{"formula": "R-3 CaPdF6(01-12) on Pnma Ca2SiO4(010)", "xc": "r²SCAN+rVV10 with HSE06 band edges", "VBO (CaPdF₆ relative to Ca₂SiO₄) [eV]": -2.65, "CBO (CaPdF₆ relative to Ca₂SiO₄) [eV]": -4.14}
{"formula": "R-3m Sb2Te3(0001) on P312 SrGeTeO6(11-22)", "xc": "r²SCAN+rVV10 with HSE06 band edges", "VBO (Sb₂Te₃ relative to SrGeTeO₆) [eV]": 3.25, "CBO (Sb₂Te₃ relative to SrGeTeO₆) [eV]": -1.79}